Simulation summary

zinc-blende Si0.5Ge0.5, Au substituting for Si (Au(Si)), an ordered alloy, charge 0, spin 1/2, about Cs symmetry, nucleus: Ge with 3 Si at 2.38 to 2.41 Å and 1 Au at 2.51 Å, with the most spin, mean of 2 alike; DFT-HSE06 (remark: not the lowest state that a search found; the ground state is unsure; sensitive to the k-mesh; rough, as it's sensitive to the k-mesh; the isotropic part lacks core polarization); principal ⁷³Ge hyperfine value (smallest in size): -28.8 MHz; principal ⁷³Ge hyperfine value (middle in size): -29.2 MHz; principal ⁷³Ge hyperfine value (largest in size): -60.9 MHz
α-Al2O3 (R-3c), Ca on Al's site next to interstitial H, in its lowest form at each charge; DFT-r2SCAN (remark: the supercell may bias an open shell's anisotropy; not checked against measurements); lowest principal value of the elastic dipole (positive if it expands the crystal) (charge +2, Fermi level at the valence band top): 16.8 eV; middle principal value of the elastic dipole (positive if it expands the crystal) (charge +2, Fermi level at the valence band top): 23.8 eV; highest principal value of the elastic dipole (positive if it expands the crystal) (charge +2, Fermi level at the valence band top): 38.8 eV
reaction Ni(CH2CHCH2)(Cp)* → Ni(Cp)* + CH2CHCH2* on Ni/Si-terminated NiSi(111) precovered with 7.8 Ni per nm², cell cross-section 1.16 nm^2; harmonic transition-state theory on RPBE//rev-vdW-DF2 (remark: the barrier may be far too high, as the top wasn't joined to the reactant; a lower path, on which other bonds change too, may exist; no saddle, as the path falls straight to the products; may be too fast, as any rise to the separated fragments isn't counted); log10 of the reaction probability per collision from the gas (300 °C): 0.0
1T-HfS2-monolayer-supported Sn3 cluster, most stable flat-lying geometry; r2SCAN+rVV10; shortest Sn-Sn distance within the cluster: 2.97 Å; shortest distance to a surface S atom: 2.57 Å; net Bader charge on the cluster: 1.41 e; net Hirshfeld spin moment on the cluster: 0.0 μB; adhesion energy against the free cluster frozen in this shape (positive if bound): 2.43 eV
interstitial oxygen near the interface between SiO2 and Si(110), a-SiO2, 5.7 Å from interface 2, neighbours 1 H + 1 O at q = 0, 1 H + 1 Si at q = -2; TASK (remark: one site in one model; the defect moves or rebonds away from this site; not converged with the cell's size; the same calculation in HSE06 missed its lab check); effective correlation energy U (charge -1): -1.12 eV
V_O–H complex with a single H in a-InGaZnO4 (quenched at 270 K/ps); DFT-r2SCAN (remark: a learned potential made the glass; not checked against measurements; the RPA puts such levels lower in energy; some of its traps are shallow in r2SCAN, and may ionise in a larger cell; leaves out sites that trap nothing; at some sites another trap is over 1 eV lower); standard deviation over sites of the transition level (+1/-1): 0.33 eV; standard deviation over sites of the transition level (+1/-1, after any downhill hop at each charge): 0.29 eV
tetragonal Nb-Al compound NbAl3 (I4/mmm), N interstitial migration, highest saddle point for diffusion in the (001) plane, N coordinated by 4 Al; DFT-r2SCAN; vibrational energy ħω of N in the fixed host (lower of two modes across the path): 44 meV; vibrational energy ħω of N in the fixed host (higher of two modes across the path): 115 meV
gaseous Zr(NH2)F3; ωB97X-D3(BJ); dipole moment: 2.53 D
reactant complex for gas-phase abstraction from WOF4 by SiH3 to give WOF3 and SiH3F, doublet spin state; ωB97M-V//ωB97X-D3(BJ) (remark: not checked against measurements; strong spin-orbit coupling is left out); enthalpy at 298 K relative to the separated reactants: -14.9 kJ/mol
solution-phase (water) cleavage of Si-H in cluster SiH2(CH3)-H representing H-rich SiC or SiCO, by OH⁻, extra explicit waters: 3, etchant: 1 M, mechanism: associative, path: alternative to the lowest found; r2SCAN-D4/SMD//B3LYP-D4 (remark: this method missed its lab check); Gibbs energy barrier at 25 °C (largest rise from the reactants or any minimum reached first): 69.3 kJ/mol
clean Al(111), C atom (in CH3; bonded to 3 H, and to Al of the surface; one of 2 alike) of the adsorbed product of the step AlMe2* → AlMe* + Me* (earlier: AlMe3 monomer dissociates at its bond to Me), coverage 0.91 × 10¹⁴ cm⁻²; r2SCAN ΔSCF on r2SCAN+rVV10 geometries (remark: not checked against measurements; the product may have lower forms); core-level C 1s binding-energy shift (relative to C bonded to 3 H and Al in gaseous AlMe3, after adding the adsorbate-free surface's work function): -2.29 eV; initial-state part of the C 1s shift (relative to C bonded to 3 H and Al in gaseous AlMe3, after adding the adsorbate-free surface's work function): 0.29 eV; final-state (screening) part of the C 1s shift (relative to C bonded to 3 H and Al in gaseous AlMe3, after adding the adsorbate-free surface's work function): -2.58 eV
gas-phase dissociative ionization e⁻ + NbF5(SMe2) → NbF5⁺ + Me2S + 2 e⁻; ωB97M-V//ωB97X-D3(BJ) (remark: not checked against measurements); thermochemical threshold energy at 0 K: 14.12 eV